[PBEsol+DMFT] WRu₅Si₄ (P4/mmm, tetragonal), palladium atom occupying a ruthenium lattice site (PdRu) (8-fold site), 20% Pd doping: max. long-lived d moment (PM state) = 0.055 μB, largest unscreened (instantaneous) d-shell local moment = 1.445 μB
[r²SCAN+SOC] HgZn6S5Se2 (R3m), neutral Zn vacancy (site 4 of 6), 42-atom cell, from the pure elements (remark: doubtful: it includes the strain energy of another functional's geometry): energy of formation = 4.30 eV
[HSE06 hybrid DFT] TiIrCoAl (P4mm, tetragonal), neutral iridium-site vacancy (VIr), 32 atoms per supercell: electronic DOS in a window of about ±0.4 eV centered on the Fermi energy = 0.313 states/eV per atom
[HSE06 hybrid DFT] Cd5ZnSe5Te (Pmm2), neutral Se vacancy (site 4 of 5), 24-atom cell: computed largest eigenvalue gap in the neighborhood of the Fermi level = 1.501 eV, computed HOMO-LUMO gap = 1.501 eV
[DFT-LDA] Sc₃Ga (P6₃/mmc, hexagonal), (101̄0) facet, slab thickness = 10.7 Å: electronic DOS in a window of about ±0.2 eV centered on the Fermi energy = 1.629 states/eV per atom
[DFT-LDA] PtPd6Au2 (C2/m), (100) surface, 8.3 Å film: workfunction = 5.24 eV
[r²SCAN+rVV10] NiPtBi₂O₈ (P2/m, monoclinic), neutral nickel-on-bismuth antisite (NiBi), 24 atoms per supercell: electronic DOS in a window of about ±0.4 eV centered on the Fermi energy = 0.420 states/eV per atom, spin polarization P close to the Fermi level = -3.68 %, total spin magnetic moment of the cell = 4.52 μB, highest spin magnetic moment among all atomic sites = 1.396 μB
[DFT (PBEsol)] BaMg₂S₃ (Immm, orthorhombic) (remark: without LO-TO splitting): maximum zone-center phonon frequency (no LO-TO splitting) = 342 cm^-1
[DFT (PBEsol)] TaNb₂Ge₂ (P4/mbm, tetragonal): reflectance R at λ = 589 nm = 53.27 %, n(589 nm) = 3.132, n(193 nm) = 2.492, imaginary refractive index (193 nm) = 2.688
[HSE06 hybrid DFT] BaAu₂InSn (P4/nmm, tetragonal), (110) facet, slab thickness = 7.3 Å: computed E_gap = 0.00 eV
[DFT (PBEsol)] Ti₅In₄Ga (P4/mmm, tetragonal), (110) facet, slab thickness = 8.3 Å: workfunction = 4.14 eV
[r2SCAN meta-GGA] ScZrSi (P4/nmm, tetragonal), neutral zirconium-on-scandium antisite (ZrSc), 24 atoms per supercell: average outward displacement of the defect's nearest neighbors = -0.028 Å, largest atomic shift in the host crystal = 0.030 Å
[r2SCAN meta-GGA] Rb2KNbO4 (I-42m), neutral K-on-Rb antisite, 40-atom cell: average outward displacement of the defect's nearest neighbors = -0.108 Å, largest atomic shift in the host crystal = 0.116 Å
[GFN1-xTB (tight binding)] TiMo₃Se₈ (P6̄m2, hexagonal), neutral interstitial hydrogen atom (Hᵢ), 36 atoms per supercell (remark: doubtful: it relaxed to a cell whose proportions differ from the given one's by over 8%): electronic DOS in a window of about ±0.4 eV centered on the Fermi energy = 0.493 states/eV per atom
[HSE12] Li4SrBi2 (R-3m): computed lowest direct bandgap = 1.593 eV
[DFT (PBEsol)] TiRh₃ (Pm3̄m, cubic), niobium atom occupying a titanium lattice site (NbTi), 1 out of 8: electronic DOS in a window of about ±0.4 eV centered on the Fermi energy = 0.840 states/eV per atom
[r2SCAN meta-GGA] MgCd₃STe₃ (P3m1, trigonal), phosphorus atom occupying a sulfur lattice site (PS), 1 out of 4: cell length a = 4.452 Å, c lattice constant = 14.90 Å, mean dopant–neighbour distance over the 4 closest atoms = 2.537 Å, volume change per atom = -0.297 %
[HSE06 hybrid DFT] TeS (P1), P substituting for S (site 3 of 3), 1 in 12: computed largest eigenvalue gap in the neighborhood of the Fermi level = 0.795 eV, computed HOMO-LUMO gap = 0.000 eV
[vdW-DF-C09] Ti₈FeCo₃In₄ (P1, triclinic) (remark: doubtful: it includes the strain energy of another functional's geometry): energy relative to the composition-weighted average of Ti₂CoIn and Ti₂FeIn in their C2/m forms = 2.189 meV atom⁻¹
[DFT (PBEsol)] kusachiite (copper bismuth oxide), nickel atom occupying a bismuth lattice site (NiBi), 1 out of 8 (remark: not the ground state): cell length a = 8.299 Å, c lattice constant = 5.802 Å, mean dopant–neighbour distance over the 4 closest atoms = 1.946 Å, volume change per atom = -3.376 %
[r2SCAN meta-GGA] TiMnAl₂ (P4/mmm, tetragonal), neutral interstitial carbon atom (Cᵢ), 32 atoms per supercell: largest atomic shift in the host crystal = 0.075 Å
[r2SCAN meta-GGA] La₆GeBi₂Te₃ (C2/m, monoclinic), neutral interstitial bismuth (Biᵢ), 36 atoms per supercell: electronic DOS in a window of about ±0.4 eV centered on the Fermi energy = 0.382 states/eV per atom
[r2SCAN meta-GGA] beta-RbCrCl₃ (remark: not the ground state): E_form = -1.77 eV/atom
[r²SCAN+SOC] Zr₅Ru (P4/mmm, tetragonal), neutral zirconium-site vacancy (VZr) (site 1 of 3), zirconium-rich, 24 atoms/cell: energy of formation = 2.35 eV